DFT results

1. 4H-SiC (No. 186), defect pair of Si-site Sc and Si-site vanadium, 4H polytype, charge -1, spin 1/2, on the quasi-cubic site of Si and the quasi-cubic site of Si, about C1 symmetry, nucleus: Si with 4 C at 1.83 to 1.91 Å, 3.09 Å from the atom with the most spin: DD-PBE0 on HSE06 geometries Voronoi atomic spin population ρ 0.007 electrons
2. aluminum nitride AlN, Al-site Ta (Ta$_{Al}$), charge -1, spin 3/2, about Cs symmetry, nucleus: Al with 4 N at 1.85 to 1.91 Å, 5.25 Å from the atom with the most spin: r2SCAN on HSE06 geometries (remark: sensitive to the k-mesh) Voronoi atomic spin population ρ 0.015 electrons
3. indium phosphide InP, P–Si complex (P$_{In}$–Si$_{In}$), charge +2, spin 1/2, about Cs symmetry, nucleus: P with 3 P at 2.24 to 2.25 Å, part of the defect, 2.8 Å from the atom with the most spin: HSE06 hybrid DFT Voronoi atomic spin population ρ 0.214 electrons, net s-electron spin within the atom's projector augmented-wave sphere 0.072 electrons, integrated p spin density inside the atomic PAW sphere 0.098 electrons
4. HfZrO4 (Pc), Mn on Hf's site, polar orthorhombic phase, Hf and Zr in alternate (001) planes, charge -1, spin 2, about C1 symmetry, nucleus: Mn with 6 O at 1.93 to 2.44 Å, part of the defect and with the most spin: HSE06 hybrid DFT Voronoi atomic spin population ρ 3.862 electrons, net s-electron spin within the atom's projector augmented-wave sphere 0.029 electrons, integrated p spin density inside the atomic PAW sphere 0.027 electrons, N$_d$↑ − N$_d$↓ in the atom's PAW sphere 3.768 electrons
5. cubic diamond (C), S–S complex (S$_{C}$–S$_{C}$), charge -1, spin 1/2, about Cs symmetry, nucleus: C with 3 C at 1.52 to 1.55 Å and 1 S at 2.10 Å, 2.1 Å from the atom with the most spin: r2SCAN on HSE06 geometries Voronoi atomic spin population ρ 0.105 electrons
6. β-Ga$_2$O$_3$ (No. 12), Li–Zr complex (Li$_{Ga}$–Zr$_{Ga}$), charge 0, spin 1/2, on the Ga site with 4 O at a mean 1.84 Å and the Ga site with 6 O at a mean 2.00 Å, about C1 symmetry, nucleus: Ga with 6 O at 1.92 to 2.07 Å, 2.0 Å from the atom with the most spin: HSE06 hybrid DFT Voronoi atomic spin population ρ -0.006 electrons, net s-electron spin within the atom's projector augmented-wave sphere -0.003 electrons, integrated p spin density inside the atomic PAW sphere -0.006 electrons
7. monoclinic HfO2 (P21/c), Ti on Hf's site next to interstitial F, charge -2, spin 1/2, about C1 symmetry, nucleus: Hf with 7 O at 2.04 to 2.25 Å, 3.47 Å from the atom with the most spin: DD-PBE0 on HSE06 geometries Voronoi atomic spin population ρ 0.002 electrons
8. cubic Y2O3 (Ia-3), Al on Y's site next to Al on Y's site, charge +1, spin 1/2, on the Y site with 6 O at a mean 2.28 Å and the Y site with 6 O at a mean 2.28 Å, about C1 symmetry, nucleus: Y with 6 O at 2.22 to 2.38 Å, 4.68 Å from the atom with the most spin: HSE06 hybrid DFT (remark: a lower, rearranged state exists) Voronoi atomic spin population ρ 0.003 electrons, integrated p spin density inside the atomic PAW sphere 0.004 electrons, N$_d$↑ − N$_d$↓ in the atom's PAW sphere 0.002 electrons, f-orbital spin population in the atom's PAW sphere 0.001 electrons
9. gallium arsenide GaAs, Ga-site Au (Au$_{Ga}$), charge +1, spin 3/2, about C3v symmetry, nucleus: Ga with 4 As at 2.45 to 2.47 Å, 4.04 Å from the atom with the most spin, mean of 3 alike: PBEsol on HSE06 geometries (remark: the ground state is unsure; not a gapped ground state in this method) Voronoi atomic spin population ρ 0.021 electrons
10. Si, Bi–Se complex (Bi$_{Si}$–Se$_{Si}$), charge 0, spin 1/2, about C3v symmetry, nucleus: Se with 3 Si at 2.42 to 2.44 Å and 1 Bi at 3.16 Å, part of the defect, 2.42 Å from the atom with the most spin: r2SCAN on HSE06 geometries (remark: probably depends on the cell's size) Voronoi atomic spin population ρ 0.026 electrons
11. zinc-blende SiGe (F-43m), interstitial Mn, an ordered alloy, charge +2, spin 5/2, about Td symmetry, nucleus: Ge with 4 Si at 2.40 Å, 4.91 Å from the atom with the most spin, mean of 4 alike: DD-PBE0 on HSE06 geometries Voronoi atomic spin population ρ 0.024 electrons
12. monoclinic ZrO2 (P21/c), Al on Zr's site next to N on O's site, charge +3, spin 1/2, on the O site with 3 Zr at a mean 2.09 Å, about C1 symmetry, nucleus: O with 1 Al at 1.84 Å and 3 Zr at 2.21 to 2.28 Å, 2.63 Å from the atom with the most spin: r2SCAN on HSE06 geometries Voronoi atomic spin population ρ 0.013 electrons
13. diamond-cubic Ge (Fd-3m), Sb on Ge's site next to a vacancy of Ge, at the measured lattice, charge 0, spin 1/2, about Cs symmetry, nucleus: Ge with 3 Ge at 2.47 Å, with the most spin: r2SCAN on HSE06 geometries Voronoi atomic spin population ρ 0.417 electrons
14. hexagonal La2O3 (P-3m1), Sb on La's site, charge -1, spin 1/2, about Cs symmetry, nucleus: La with 7 O at 2.34 to 2.77 Å, 4.03 Å from the atom with the most spin, mean of 2 alike: HSE06 hybrid DFT (remark: this charge is never the stable one) Voronoi atomic spin population ρ 0.007 electrons, integrated p spin density inside the atomic PAW sphere 0.001 electrons, N$_d$↑ − N$_d$↓ in the atom's PAW sphere 0.004 electrons, f-orbital spin population in the atom's PAW sphere 0.002 electrons
15. α-quartz SiO$_2$ (No. 154), S–Zr complex (S$_{O}$–Zr$_{Si}$), charge +1, spin 1/2, about C1 symmetry, nucleus: Si with 3 O at 1.60 Å and 1 S at 2.13 Å, 2.13 Å from the atom with the most spin: PBEsol on HSE06 geometries Voronoi atomic spin population ρ 0.009 electrons
16. Si2N2O (Cmc21), Ni on Si's site, charge -2, spin 1, about C1 symmetry, nucleus: Si with 1 O at 1.65 Å and 3 N at 1.65 to 1.76 Å, 2.99 Å from the atom with the most spin: HSE06 hybrid DFT Voronoi atomic spin population ρ 0.005 electrons, net s-electron spin within the atom's projector augmented-wave sphere -0.001 electrons, integrated p spin density inside the atomic PAW sphere 0.001 electrons, N$_d$↑ − N$_d$↓ in the atom's PAW sphere 0.003 electrons